Within transition-state theory on rev-vdW-DF2//r2SCAN+rVV10, the reaction O-SiMe2(NMe2)* + H2O + H2O → O-SiMe2(OH)* + HNMe2 + H2O (co-reactant's ligand exchange; following O-H* + SiMe2(NMe2)2 → O-SiMe2(NMe2)* + HNMe2; the grafted Si is bonded to one O of the surface) on low-cristobalite SiO₂(101) with 4.9 single silanol groups per square nanometre (1.63 nm² surface cell) (remark: r2SCAN+rVV10 missed its lab check on barriers) is found to have a log10 k_ads→TS (k in s⁻¹) at 100 °C of 2.5, a log10 k_ads→TS (k in s⁻¹) at 200 °C of 4.6, a log10 k_ads→TS (k in s⁻¹) at 300 °C of 6.0 and a log10 k_ads→TS (k in s⁻¹) at 400 °C of 7.0.

Within transition-state theory on rev-vdW-DF2//r2SCAN+rVV10, the reaction SiH2* → SiH* + H* (decomposition of an adsorbed fragment; the group's H moves to a surface Ge atom that is bonded to its site) bridging neighbouring atoms of two dimers in one row (Si and Si) on otherwise clean Si₀.₅Ge₀.₅(001)-(2×1) strained to the Si lattice constant (−2.0%) (2.36 nm² surface cell) (remark: r2SCAN+rVV10 missed its lab check on barriers; one random arrangement of the alloy; the reference surface relaxed to a lower form) is found to have a log10(k/s⁻¹) at 400 °C of 5.1, a log10(k/s⁻¹) at 600 °C of 6.9, a log10(k/s⁻¹) at 800 °C of 8.1 and a log10(k/s⁻¹) at 1000 °C of 8.9.

Within transition-state theory on r2SCAN+rVV10, the reaction SiH2Cl2(g) → SiHCl2* + H* (dissociative adsorption) at the two atoms of one dimer (bare Si and bare Si) on 2×1-reconstructed Si(001), otherwise Cl-terminated (2.36 nm² surface cell) (remark: this method missed its lab check on barriers) is found to have a log10 k_ads→TS (k in s⁻¹) at 800 °C of 10.7 and a log10 k_ads→TS (k in s⁻¹) at 1000 °C of 11.0.